crystal  system  theory  remark  result
rearranged form of fluorinated β-Ga2O3(010), with terminal F and bridging F  recoil ejection of GaF from the surface, GaF (bridging ligands included) kicked normal to and out of the surface, 2 Ga-O, 3 Ga-F and 1 F-Ga bonds to the surface, Ga lying 1.57 Å below the top atom, 1.37 nm² lateral cell, 0 K  r2SCAN molecular dynamics  not checked against measurements; it passes close to another atom; the threshold for a recoil of one of its atoms alone could be quite different  critical recoil energy for the Ga to be ejected as GaF4 14.3 eV
hydroxylated anatase TiO2(001), with 4.7 terminal OH per nm²  O atom (in HO2; bonded to O, and to Ti of the surface; accepting an H bond from O) of the adsorbed product of the step OH* + H2O2 → OOH* + H2O, coverage 0.78 per nm²  r2SCAN on r2SCAN+rVV10 geometries  the real surface's full reconstruction is left out; the product may have lower forms  Bader charge on O in the ground state -0.52 e
a-InGaZnO (In:Ga:Zn = 1:2:1)  O atom (bonded to 2 In and 1 Ga; 3.08 Å from the defect) at an O vacancy (charge +2; the missing O was bonded to 2 In and 1 Ga; nearest metals Ga at 2.4 Å, In at 2.4 Å, In at 2.4 Å, Zn at 3.0 Å and In at 3.6 Å)  DFT (r2SCAN)  such values missed their lab check; a learned potential made the glass  ¹⁷O C_Q 6.67 MHz; ηQ 0.19
elimination of one (CH3)3CN ligand from surface-bound Mo((CH3)3CN)2(N(CH3)2)2, leaving Mo((CH3)3CN)(N(CH3)2)2* and (CH3)3CN* on Mo(321) with a 16.2 B/nm² precoverage  slab cell with a surface area of 1.67 nm²  r2SCAN+rVV10//rev-vdW-DF2  the same calculation in rev-vdW-DF2 missed its lab check on clean surfaces' barriers; an adsorbed state may be short-lived; the barrier may be far too high, as the path may not begin at the reactant's lowest pose; the surface itself rearranges; only an estimate, as no saddle converged  ETS − EIS, with the adsorbed reactant as initial state 0.88 eV